With PBE+U, we obtain for CrCuSr2F9 in No. 4 an E_f of -3.31 eV atom⁻¹.

Calculations on BaY2MnO5 in Immm (-0.8% uniaxial strain along [100]) with GGA-PBEsol yield a net magnetization of 0.46 μ_B/atom.

Calculations on GeSiO4 in P21/c with PBE0@PBE yield a calculated Eg (direct) of 5.730 eV.

With GGA-PBE, we obtain for ordered In0.5Al0.5N in No. 31 (pressurized to 3 GPa) a longest In bond length in the first coordination shell of 2.182 Å and a volumetric change of -1.888 %.